{"compound": "CaZn3O4 (calcium zinc oxide)", "space_group": "Cm, No. 8", "system": "self-trapped hole (STH)", "method": "r²SCAN", "polaron self-trapping energy [eV]": 0.20, "E_t − E_v [eV]": 0.97, "energy cost of the lattice distortion [eV]": 0.77}
{"compound": "Zr3GeO8", "space_group": "I-42m, No. 121", "system": "self-trapped hole (STH)", "method": "r²SCAN", "polaron self-trapping energy [eV]": 0.42, "E_t − E_v [eV]": 1.36, "energy cost of the lattice distortion [eV]": 0.94, "hopping barrier [eV]": 0.19}
{"compound": "skutterudite iridium triarsenide", "system": "self-trapped electron polaron", "method": "r²SCAN", "remark": "no self-trapped carrier was found", "polaron self-trapping energy [eV]": 0.00}
{"compound": "Mg2TeSe", "space_group": "P3m1", "system": "self-trapped hole", "method": "r2SCAN+rVV10", "remark": "no self-trapped carrier was found", "polaron self-trapping energy [eV]": 0.00}
{"compound": "MgBeS2", "space_group": "I-42d", "system": "self-trapped hole", "method": "r²SCAN", "remark": "no self-trapped carrier was found", "polaron self-trapping energy [eV]": 0.00}
{"compound": "SrCa4P8 (strontium calcium phosphide)", "space_group": "C2/m, No. 12", "system": "self-trapped electron polaron", "method": "r²SCAN", "remark": "no self-trapped carrier was found", "polaron self-trapping energy [eV]": 0.00}
{"compound": "tetragonal BTO", "system": "self-trapped hole (STH)", "method": "r²SCAN", "remark": "By its imaginary polar vibration the perfect crystal would distort at 0 K, and these numbers are for the undistorted form", "polaron self-trapping energy [eV]": 0.20, "E_t − E_v [eV]": 0.87, "energy cost of the lattice distortion [eV]": 0.67, "hopping barrier [eV]": 0.03}
{"compound": "AgAlSeS", "space_group": "Cc", "system": "self-trapped hole", "method": "r²SCAN", "remark": "no self-trapped carrier was found", "polaron self-trapping energy [eV]": 0.00}
{"compound": "Pb5ZrTi4O15", "space_group": "Cmm2", "system": "self-trapped hole", "method": "r²SCAN", "remark": "no self-trapped carrier was found", "polaron self-trapping energy [eV]": 0.00}
{"compound": "Ba4SeS3", "space_group": "Cmmm, No. 65", "system": "self-trapped electron polaron", "method": "r2SCAN+rVV10", "remark": "no self-trapped carrier was found", "polaron self-trapping energy [eV]": 0.00}
{"compound": "LaYZn2As2O2", "space_group": "P4mm, No. 99", "system": "self-trapped electron polaron", "method": "r²SCAN", "remark": "no self-trapped carrier was found", "polaron self-trapping energy [eV]": 0.00}
{"compound": "Sr3MgPtO6 (strontium magnesium platinum oxide)", "space_group": "R-3c, No. 167", "system": "self-trapped electron polaron", "method": "r²SCAN", "polaron self-trapping energy [eV]": 1.21, "depth of the level below the bottom of the conduction band [eV]": 2.52, "energy cost of the lattice distortion [eV]": 1.31}